Formula, Space group, Case, Functional, Remark, Result
Sr2Ag2AsPO8, Amm2, uniaxially strained by -2% along [010], DD-RSH-CAM, -, "calculated direct gap E_g,dir 6.129 eV"
Mn2Nb5, R-3m, -, SevenNet-l3i5 (machine-learned potential), -, lowest zone-centre optic mode frequency (negative when imaginary) 88.78 cm-1
NaFePb2O6, R3, -, HSE06, -, calculated band gap 1.0 eV
LiCu3, R-3m, -, HSE06, -, mean atomic volume 12 A^3/atom
B1 MgSe, -, uniaxially strained by +1.2% along [001], PBEsol on HSE06 bands + spin-orbit coupling, -, directionally averaged electron mobility at 300 K 135.8 cm² V⁻¹ s⁻¹; μ_e along the stress axis at 300 K 146.2 cm² V⁻¹ s⁻¹; average electron mobility perpendicular to the stress at 300 K 130.6 cm² V⁻¹ s⁻¹
TaRu5Si4, P4/mmm, -, PBEsol, doubtful, density of states within about 0.2 eV of the Fermi energy 0.332 states/eV per atom
CaZnGa, P63/mmc, -, PBEsol, without LO-TO splitting, ω_max(Γ) 206 cm-1
CaScLi2Ga2, P-3m1, +3% biaxial strain in the (0001) plane, PBEsol, -, density of states within about 0.2 eV of the Fermi energy 0.656 states/eV per atom; elastic strain energy 12.25 meV atom⁻¹; avg. in-plane stress (+ = tension) 3.026 GPa
IrRu, Pmma, -, r²SCAN, -, longitudinal wave velocity of the polycrystalline aggregate 5.812 km/s; isotropic aggregate V_S 3.136 km/s; elastic Debye temperature θ_D 433.2 K
CoAg5, Cmmm, at the lattice parameters of PtAg5, PET-OMat-S (machine-learned potential), -, lowest zone-centre optic mode frequency (negative when imaginary) 81.31 cm-1
Pt2Pd3, I4/mmm, under biaxial strain of +0.5% in the (110) plane, HSE06, without LO-TO splitting, ω_max(Γ) 201 cm-1
RbY2InS4, P-6m2, -, PBEsol, -, mean atomic volume 25 A^3/atom
Cs2SnCl5Br, I4mm, -, PBEsol, doubtful, hole effective mass m_h* harmonically averaged over directions 1.319 m0
Ag2ZnSiS2Te2, Fmm2, -, r²SCAN, -, mean atomic volume 25 A^3/atom
MgSc2HfO6, R-3, -, LDA, -, calculated band gap 4.7 eV
ordered BeSe0.4Te0.6, I-4m2, -, HSE06, -, B_0 68 GPa